| compound | space group | theory | remark | result |
|---|---|---|---|---|
| Ca3GeSe4 | P4/mmm | DFT (PBEsol) | - | elastic constant C13 17.74 GPa; elastic constant C33 125.9 GPa; elastic constant C44 23.59 GPa; Hill-averaged Poisson ratio 0.238; polycrystalline longitudinal elastic wave velocity vl 4.854 km/s; shear sound speed (polycrystalline) 2.846 km/s |
| Sr4CoAg3 | R-3m | r2SCAN meta-GGA | not the ground state | elastic constant C13 20.11 GPa; elastic constant C33 49.62 GPa; elastic constant C44 14.45 GPa; maximum spin magnetic moment on a single atom 1.981 Bohr magnetons; Hill-averaged Poisson ratio 0.292; polycrystalline longitudinal elastic wave velocity vl 3.079 km/s |